0°-aligned HfS2-on-ZrS2 heterobilayer in the AbC AbC registry, sites labeled bottom to top, uppercase for anions and lowercase for cations, strained to the same lattice parameter / rev-vdW-DF2 with spin-orbit coupling (remark: not checked against measurements) / computed bandgap energy: 1.0 eV
non-crystalline InGaZnO4, In atom (bonded to 5 O; 2.65 Å from the defect) at interstitial H (charge -1; as a hydroxyl; nearest metals Zn at 2.4 Å, In at 2.6 Å, In at 2.6 Å, Zn at 2.8 Å and In at 3.2 Å) / HSE06 on r²SCAN geometries (remark: such values missed their lab check, which had only other elements; a learned potential made the glass; it may ionize in a larger cell; metals trap two of the electrons, and in HSE06 such forms are almost never as stable as charge +1; includes a lasting rearrangement of the glass) / ¹¹⁵In NQCC (C_Q): -274 MHz
bare TiN(100), MoF6 adsorbed on a full inhibitor layer of butanethiol (bound by BuSH → C4H9S* + ½ H2; 5.6 per nm²), 1.78 nm² cell / transition-state theory on rev-vdW-DF2//r²SCAN+rVV10 (remark: not checked against measurements; its electronic state is in doubt; the adsorbed precursor is ionized, so this holds only at about one per cell; the reference layer relaxed to a lower form; with estimated vibrations) / activation energy of non-dissociative desorption at 400 °C (Arrhenius): 0.60 eV / log10 of the rate constant for non-dissociative desorption in s⁻¹ at 250 °C: 9.5 / log10 of the rate constant for non-dissociative desorption in s⁻¹ at 400 °C: 10.9 / log10 of the rate constant for non-dissociative desorption in s⁻¹ at 550 °C: 11.6
amorphous 3:1:1 indium-gallium-zinc oxide, O atom (bonded to 2 In and 1 Zn; 3.09 Å from the defect) at interstitial H (charge -1; as H on metal; nearest metals In at 1.9 Å, In at 1.9 Å, Ga at 2.7 Å, Zn at 3.0 Å and Zn at 3.0 Å) / LAK on r²SCAN geometries (remark: such values missed their lab check; a learned potential made the glass; usually not the lowest form at this charge; includes a lasting rearrangement of the glass) / ¹⁷O C_Q: 2.08 MHz